α-cristobalite SiO2(101) with 4.9 single silanols per nm², Ta atom (in Cl3H3HfO4Ta; bonded to 4 O, and to O of the surface) of the adsorbed product of the step Ta-O-H* + HfCl4 → Ta-O-HfCl3* + HCl (earlier: TaCl5 binds at O-H and loses Cl as HCl, then H2O replaces the grafted group's Cl with OH, releasing HCl (four times)), coverage 0.61 per nm²; r²SCAN+rVV10 (remark: the product may have lower forms); Ta-O bond length (min) 1.86 Å; longest Ta–O bond length 2.09 Å; Ta–O bond length to the surface 1.91 Å; height above the topmost non-hydrogen atom of the adsorbate-free surface 1.3 Å